Computed values

Within PBEsol on r2SCAN+rVV10 geometries, an isolated slab of 6 cation layers cleaved from bulk Fm-3m fluorite CeO$_2$ parallel to (100) (3 HF adsorbed on each surface per 29 Å² cell) (remark: not checked against measurements) is found to have a surface energy per unit area (mean of both faces, relative to the crystal and free HF at 0 K) of -1.09 J/m^2, a film energy relative to the bulk cubic (fluorite, Fm-3m) phase and free HF molecules at 0 K of -332.8 meV per cation and a reaction energy per HF taken up by the bare film (negative if exothermic) of -1.670 eV.

an antipolar Pbca Hf$_{0.5}$Zr$_{0.5}$O$_2$ (100) slab in vacuum (6 cation layers) (indexed using lattice parameters 10.0, 5.2 and 5.1 Å, alternating planes of hafnium and zirconium, uptake of 2 NH$_3$ per 27 Å² cell on each face) was studied in LDA on r2SCAN+rVV10 geometries (remark: not checked against measurements), where its surface energy per unit area (mean of both faces, relative to the crystal and free NH3 at 0 K) equals 0.06 J/m^2, its energy above the monoclinic bulk (space group P21/c), with NH$_3$ referenced to the free molecule at 0 K equals 43.0 meV per cation and its total energy of the corresponding bulk phase relative to the bulk m-phase (P21/c) equals 26.8 meV per cation.

an antipolar Pbca ZrO$_2$ (210) slab in vacuum (12 cation layers) (clean slab, indexed to a 10.1 × 5.3 × 5.1 Å bulk cell) was studied in PBEsol on r2SCAN+rVV10 geometries (remark: not checked against measurements), where its surface energy per unit area (mean of both faces) equals 1.50 J/m^2, its energy with respect to the bulk monoclinic (P21/c) phase equals 330.9 meV per cation, its total energy of the corresponding bulk phase relative to the bulk m-phase (P21/c) equals 41.0 meV per cation and its absolute electrostatic potential energy difference between the vacuum regions on either side of the slab equals 0.00 eV.

Within PBEsol on r2SCAN+rVV10 geometries, an unsupported (010) thin film of β-phase (C2/m) Ga$_2$O$_3$ with a thickness of 10 cation layers (indexed with a = 12.2 Å, b = 3.0 Å, c = 5.8 Å, slab cell relaxed in plane, per-area values normalized to the as-cut area, no adsorbates) (remark: not checked against measurements) is found to have a surface energy per unit area (mean of both faces) of 1.33 J/m^2, a ΔE vs. bulk β (C2/m) of 286.9 meV per cation and an absolute electrostatic potential energy difference between the vacuum regions on either side of the slab of 0.00 eV.

a free-standing (001) film of 4 cation layers cut from polar orthorhombic (Pca21) HfO2 (polar axis c, 1×2 cell, with 1 × (O²⁻ added on the positive face and O²⁻ taken off on the negative face) per 52 Å² cell) was studied in PBEsol on r2SCAN+rVV10 geometries (remark: not checked against measurements; it may have no barrier to the lower form; only metastable), where its surface energy per unit area (mean of both faces) equals 1.95 J/m^2, its energy with respect to the bulk monoclinic (P21/c) phase equals 858.6 meV per cation and its vacuum level difference between the polar faces (positive minus negative) equals -0.83 eV.

a free-standing (100) film of 6 cation layers cut from rutile (P42/mnm) GeO2 (2×2 cell, with 3 H2O taken up on each face per 51 Å² cell) was studied in one-shot HSE06 on r2SCAN+rVV10 orbitals and geometries (remark: the same calculation in r2SCAN+rVV10 missed its lab check), where its surface energy per unit area (mean of both faces, relative to the crystal and free H2O at 0 K) equals 0.17 J/m^2 and its reaction energy per H$_2$O taken up by the bare film (negative if exothermic) equals -0.920 eV.

Within r2SCAN+rVV10, an isolated slab of 10 cation layers cleaved from bulk rutile TiO$_2$ (P42/mnm) along the (001) plane (8 adsorbed HF per face in a 2×2 cell (84 Å²)) (remark: not checked against measurements) is found to have a surface energy per unit area (mean of both faces, relative to the crystal and free HF at 0 K) of -1.04 J/m^2 and a reaction energy per HF taken up by the bare film (negative if exothermic) of -1.779 eV.

The crystal surface cut parallel to the (1 1 $\bar{2}$ 11) plane of titanium (P6$_3$/mmc) (unreconstructed (0001) vicinal) was studied in RPBE on rescaled PBEsol geometries (remark: not checked against measurements), where its surface energy per unit area equals 1.93 J/m^2.

Within RPBE on rescaled PBEsol geometries, the crystal surface cut parallel to the (7 $\bar{1}$ 1) plane of cobalt (Fm$\bar{3}$m) (unreconstructed (100) vicinal) (remark: not checked against measurements) is found to have a surface energy per unit area of 2.28 J/m^2.

Within LDA on r2SCAN+rVV10 geometries, a free-standing 6-cation-layer (01$\bar{1}$1) slab of hexagonal P-3m1 La$_2$O$_3$ (2 oxygen atoms added as peroxide on each side per 55 Å² cell, 2×1 in-plane supercell, Miller indices from a 3.9×3.9×6.1 Å cell) (remark: not checked against measurements) is found to have a surface energy per unit area (mean of both faces, relative to the crystal and free O2 at 0 K) of 0.44 J/m^2, an energy with respect to hexagonal bulk (P-3m1) and isolated O$_2$ molecules at 0 K of 125.4 meV per cation, a chemisorption energy per O from O$_2$ as a peroxo species on the bare film (negative when favoured) of -0.708 eV and an absolute electrostatic potential energy difference between the vacuum regions on either side of the slab of 0.00 eV.

A (375)-oriented surface of nickel disilicide (CaF2 type, unreconstructed, vicinal of (111), intact Si-Ni-Si terrace layer, 3rd lowest-energy edge (PBEsol, midpoint μ), min. CN = 4 at Ni, ΔN_Si = −1 per period vs. bulk + terraces) was studied in LDA on rescaled PBEsol geometries (remark: not checked against measurements), where its surface energy per unit area (chemical potentials midway between the pure elements' limits) equals 1.58 J/m^2.

a 6-cation-layer (100) free-standing slab of AlN in the body-centred tetragonal (P42/mnm) phase (indexed using lattice parameters 5.3, 5.3 and 3.1 Å, 2×1 simulation cell, 2 HF per 33 Å² added to each of the two surfaces) was studied in PBEsol on r2SCAN+rVV10 geometries (remark: not checked against measurements), where its surface energy per unit area (mean of both faces, relative to the crystal and free HF at 0 K) equals -1.08 J/m^2, its total energy referenced to the bulk P63mc wurtzite crystal and isolated HF molecules (T = 0 K) equals -106.4 meV per cation, its ΔE$_{parent}$−wz with bulk wurtzite (P63mc) as reference equals 76.8 meV per cation and its reaction energy per HF taken up by the bare film (negative if exothermic) equals -2.827 eV.

Within LDA on r2SCAN+rVV10 geometries, an isolated slab of 3 cation layers cleaved from bulk rutile SnO$_2$ (P42/mnm) along the (101) plane (bare surfaces) (remark: not checked against measurements) is found to have a surface energy per unit area (mean of both faces) of 1.81 J/m^2, an energy above the bulk P42/mnm rutile phase of 1024.3 meV per cation and an absolute electrostatic potential energy difference between the vacuum regions on either side of the slab of 0.00 eV.